crystal & symmetry & functional & E$_{form}$ [eV per atom] & measured \\
\hline
monoclinic RbGd$_{3}$O$_{4}$F$_{2}$ & P2$_{1}$/m & r²SCAN+rVV10 & -3.64 & - \\
brannerite-type MnV2O6 & C2/m & r²SCAN+rVV10 & -2.50 & formation enthalpy = -477.9 kcal/mol (298 K, calorimetry) \\
monoclinic AgCo$_{2}$Cl$_{6}$ (silver cobalt chloride) & C2/m & r²SCAN+U & -0.86 & - \\
monoclinic Cd$_{2}$PCl$_{2}$ & P2$_{1}$/c & PBE & -0.74 & - \\
monoclinic SbO(PO$_{4}$) & C2/c & r2SCAN & -1.94 & - \\
tetragonal Mg-Pd compound MgPd & P4/mmm & PBE & -0.72 & - \\
orthorhombic Hg$_{3}$ZrF$_{10}$ (mercury zirconium fluoride) & Cmcm & PBE0 & -2.32 & - \\
rhombohedral NaZr$_{3}$Se$_{6}$ (sodium zirconium selenide) & R$\bar{3}$ & r²SCAN+rVV10 & -1.58 & - \\
TlRu(SO4)2 & C2/m & r2SCAN & -1.29 & - \\
monoclinic PdClF & Pc & r²SCAN+rVV10 & -1.03 & - \\
Cs2CuSbCl6 & Fm-3m & HSE06 & -1.36 & - \\
orthorhombic CrOF & Pmmn & r²SCAN+rVV10 & -2.73 & - \\
monoclinic Cs$_{2}$UO$_{2}$Br$_{4}$ & P2$_{1}$/c & r²SCAN+rVV10 & -2.29 & - \\
LaZnNS & P3m1 & r²SCAN+rVV10 & -1.38 & - \\
orthorhombic CsCuCl$_{2}$ (cesium copper chloride) & Cmcm & r2SCAN & -1.42 & - \\
tetragonal KGeBr$_{3}$ & I4/mcm & r²SCAN+rVV10 & -1.13 & - \\
K2SnBr6 & P1 & PBEsol & -1.14 & K2SnBr6 (phase not stated): formation enthalpy = -1218 kJ/mol (298 K) \\
monoclinic CaHBO$_{3}$ & P2$_{1}$ & r²SCAN+rVV10 & -2.60 & - \\
cerussite (PbCO3) & Pnma & r²SCAN+rVV10 & -1.53 & formation enthalpy = -699.1 kJ/mol (orthorhombic, 298 K) \\
cubic Rb$_{3}$Bi & - & r²SCAN+rVV10 & -0.48 & - \\
monoclinic NbReO$_{4}$Cl$_{4}$ & C2 & r²SCAN+rVV10 & -1.71 & - \\
Rb3GeTe3 & C2/m & PBE & -0.81 & - \\
hexagonal InGaO3 & P63/mmc & HSE06 & -1.79 & - \\
monoclinic LuSiO$_{2}$N & P2$_{1}$ & r2SCAN & -2.71 & - \\
rhombohedral TlHg$_{2}$SbTe$_{4}$ & R$\bar{3}$m & r²SCAN+rVV10 & -0.15 & - \\
tetragonal Tl$_{3}$FeCl$_{5}$ (thallium iron chloride) & I422 & r²SCAN+U+rVV10 & -1.17 & - \\
LaMgIr2Si & P4/nmm & PBE & -0.58 & - \\
monoclinic ScHf$_{4}$N$_{5}$ (scandium hafnium nitride) & C2/m & r2SCAN & -1.98 & - \\
delafossite AgCrO2 & R-3m & r²SCAN+rVV10 & -1.70 & - \\
V4Ni5Sb5 & I-4 & r²SCAN+rVV10 & -0.24 & - \\
monoclinic CsRb$_{3}$Cu$_{2}$P$_{2}$ (cesium rubidium copper phosphide) & Pm & r2SCAN & -0.39 & - \\
triclinic CaY$_{2}$SnO$_{6}$ (calcium yttrium tin oxide) & P1 & PBE & -2.91 & - \\